With HSE06 hybrid DFT, we obtain for potassium hexachlorohafnate (space group P21/c) a calculated bandgap energy of 5.67 eV.
With r2SCAN meta-GGA, we obtain for ZrMoC2 (space group R-3m) a calculated bandgap energy of 0.00 eV.
With HSE06, of the electrons alone, at long wavelengths, we obtain for CsClF2 (space group R-3m) a double refraction of 0.193 and a real part of the refractive index of 1.396.
Calculations on PrPd5Al2 (space group I4/mmm) with r2SCAN meta-GGA yield a modulus of elasticity in shear of 53 GPa and a modulus of elasticity of 141 GPa.
Calculations on MgGe2As2S2 (space group P-3m1) (gap: HSE06, wavelength: 589, thickness: 500) with an independent-particle absorption spectrum (r2SCAN+rVV10, shifted to HSE06's gap) yield a calculated absorption onset relative to the band gap of 0.18 eV, a real refractive index (589 nm) of 3.33 and an optical anisotropy Δn (589 nm) of 0.351.
Calculations on zinc nitride fluoride (space group P212121) with r2SCAN+rVV10 yield a total magnetic moment per atom of 0.00 μ_B/atom.
Calculations on KMgScTe3 (space group Cmcm) with r2SCAN meta-GGA yield a formation energy of -1.31 eV per atom.
With r2SCAN meta-GGA, we obtain for Sc2UO6 (space group P-31m) (remark: without LO-TO splitting) a highest Γ-point phonon frequency of 745 1/cm.
With HSE06+D3, we obtain for ZrSe2S (space group P21/m) an average volume per atom of 22.0 Å³/atom.
Calculations on gallium monoxide (space group Pnnm) with r2SCAN+rVV10 yield a calculated density of 4.77 g/cm³, an energy above the convex hull of competing phases of 39 meV per atom and a cohesion energy of 4.69 eV per atom.
With r2SCAN+rVV10, we obtain for Sr3RhPt2 (space group P63/mcm) a Drude plasma energy (maximum over directions) of 5.69 eV and a ratio of the highest to the intermediate plasma energy ħω_p of 2.9.
With r2SCAN meta-GGA, we obtain for K4Ge2SiTe6 (space group P-1) a calculated density of 3.95 g/cm³, an energy above the convex hull of competing phases of 21 meV per atom and a cohesion energy of 2.98 eV per atom.
With vdW-DF3-opt2, we obtain for 1T-tantalum diselenide a formation energy of -0.80 eV per atom.
With r2SCAN meta-GGA, we obtain for CaAlSi3 (space group P3m1) a total magnetic moment per atom of 0.00 μ_B/atom.
Calculations on SrP3 (space group C2/m) with r2SCAN meta-GGA yield an average electron effective mass of 0.42 m0.
Calculations on strontium mononitride (space group C2/m) with r2SCAN, from the Fermi surface yield a mean plasma energy ħω_p of 1.30 eV.